Computed values

RuAl(110) deposited on Si2N2O(110) by r2SCAN+rVV10 (remark: this method failed a lab check: work of separation) => work of interfacial separation 2.19 J/m²